According to r2SCAN, the (210) surface of antiperovskite Ca3GeN (terminated by a half layer of Ca2N over CaGe) has an E_vac − EF of 2.38 eV.

According to HSE06, substitutional silicon on the germanium site neighboring an oxygen vacancy (Si_Ge–V_O) in hexagonal germanium dioxide (remark: Si_Ge–v_O(+2) may not be converged) has a total spin moment for q = +2 of 0 μB.

At the r2SCAN with HSE06 band edges level, O vacancy in KNa2O(OH) (I4mm) (site 2a at 0 0 0.36, in the growth that favours it most) (remark: further charges may be stable) shows a defect formation energy at mid-gap of 0.66 eV.

At the HSE06 level, substitutional fluorine on the oxygen site (F_O) in orthorhombic MgSeO3 (magnesium selenite) (#62) (site 8d at 0.18 0.08 0.36) shows a (0/+) charge transition level above the VBM of 2.44 eV, a (0/+) charge transition level below the CBM of 3.18 eV, a (-/0) charge transition level above the VBM of 3.66 eV and a (-/0) charge transition level below the CBM of 1.95 eV.

At the r2SCAN level, the (10-10) surface of hexagonal TiMo2AlC2 (#194) (terminated by 0.5 Al (out of TiAl) over Mo (out of MoC), C (out of MoC), TiAl0.5 (out of TiAl) and MoC) shows a scalar surface stress ½ Tr f (positive if tensile) of 1.3 N/m.

According to PBE0, substitutional gallium on the aluminum site neighboring an interstitial hydrogen atom (Ga_Al–H_i) in θ-alumina (#12) has a (-/+) charge transition level above the VBM of 4.72 eV.

According to r2SCAN, the (0001) surface of hexagonal YbHgSn (#186) (terminated by Yb over Hg and, on the other side, terminated by Sn over Hg) has an average surface energy of 0.94 J m⁻² and a tensile surface stress averaged over both faces and all in-plane directions of 0.3 N/m.

At the r2SCAN with HSE06 band edges level, a native oxygen interstitial (O_i) in monoclinic NaZnPO4 (sodium zinc phosphate) (#14) (in the growth that favours it most) shows a formation energy at the VBM for charge state +1 of 2.07 eV, a formation energy at the VBM for charge state 0 of 2.88 eV, a formation energy at the VBM for charge state -1 of 5.74 eV and a formation energy at the VBM for charge state -2 of 10.05 eV.

At the r2SCAN+rVV10 level, the (114) surface of tetragonal AgIn3P2Se2 (#115) (terminated by AgIn3P2Se2 over AgIn3P2Se2) shows a surface energy of 0.64 J m⁻².

At the r2SCAN level, the (101) surface of D022 VNi3 (terminated by Ni over V) shows an E_vac − EF of 4.64 eV.

According to r2SCAN, the (110) surface of orthorhombic MgZnS2 (#33) (terminated by ZnS over ZnS, from the bulk band edges) has an EA of 3.33 eV.

According to r2SCAN, a neutral strontium vacancy (V_Sr) in orthorhombic SrZnO2 (strontium zinc oxide) (#62) (Sr-rich) has an energy of formation of 8.02 eV.

According to r2SCAN, the (10-11) surface of trigonal CaBe2As2 (#164) (terminated by Be over As) has a surface relaxation Δz of the outer Be atoms (relative to the slab center, outward positive) of -0.56 angstrom.

At the HSE06 level, the (010) surface of monoclinic C4H3KN2O4 (#15) (terminated by O over H, from the bulk band edges) shows an EA of 2.36 eV.

At the r2SCAN with HSE06 band edges level, O on N's site in Hf2N2Se (P63/mmc) shows a (0/+) charge transition level above the VBM of 1.46 eV and a (0/+) charge transition level below the CBM of 0.01 eV.

At the r2SCAN level, the (010) surface of monoclinic KCa(NH2)3 (#14) (terminated by H over KNH3) shows a scalar surface stress ½ Tr f (positive if tensile) of 0.2 N/m.

According to r2SCAN+rVV10 with HSE06 band edges, substitutional nitrogen on the tellurium site (N_Te) in sulvanite-type copper vanadium telluride (in the growth that favours it most) has a formation energy at the VBM for charge state 0 of 2.50 eV and a formation energy at the VBM for charge state -1 of 2.57 eV.

According to r2SCAN with HSE06 band edges, substitutional nitrogen on the sulfur site (N_S) in tetragonal CuIn2PS2 (#119) (remark: further charges may be stable) has a (-/0) charge transition level above the VBM of 0.49 eV and a (-/0) charge transition level below the CBM of 0.49 eV.

At the HSE06 level, B on Si's site next to In on Si's site in diamond cubic Si (Fd-3m) (remark: shallow levels aren't counted) shows a highest stable charge state of 0 e and a minimum stable defect charge q of -2 e.

According to HSE06, S on In's site in Ag2InBS4 (I-4) (remark: further charges may be stable) has a (-/0) charge transition level above the VBM of 0.71 eV, a (-/0) charge transition level below the CBM of 1.44 eV, a (3-/-) charge transition level above the VBM of 1.74 eV and a (3-/-) charge transition level below the CBM of 0.41 eV.

At the r2SCAN level, the (110) surface of CsCl-type LaAg (terminated by LaAg over LaAg) shows a scalar surface stress ½ Tr f (positive if tensile) of 1.5 N/m.

According to r2SCAN, a neutral Ga vacancy in ZrAuGa (P63/mmc) (Ga-rich) has a formation energy of the unrelaxed defect of 2.31 eV and a net magnetic moment change Δμ of 0.5 μB.

According to PBE0, substitutional indium on the hafnium site neighboring substitutional lanthanum on the hafnium site (In_Hf–La_Hf) in monoclinic hafnium oxide (#14) (remark: the host may rearrange around In_Hf–La_Hf(+2); the host may rearrange around In_Hf(+1); the host may rearrange around La_Hf(+1)) has a pair binding energy for In_Hf^{+} + La_Hf^{+} → (In_Hf–La_Hf)^{2+} (energy cost of separating the pair) of 1.00 eV.

At the r2SCAN with HSE06 band edges level, substitutional lithium on the calcium site (Li_Ca) in orthorhombic Ca2TiO4 (#62) (site 4a at 0 0 0) (remark: further charges may be stable) shows an E_ZPL (electron capture, initial charge 0) of 4.38 eV, a lattice relaxation energy for electron capture by the 0 charge state of 0.96 eV, an average phonon energy ⟨ħω⟩ for electron trapping at a defect of charge 0 of 66 meV, a Huang–Rhys factor (lower bound) for electron capture in the 0 charge state of 14.6, a classical barrier height Eb for radiationless electron capture at defect charge 0 of 3.03 eV and a peak emission energy Eem for electron capture at charge 0 (if radiative) of 3.42 eV.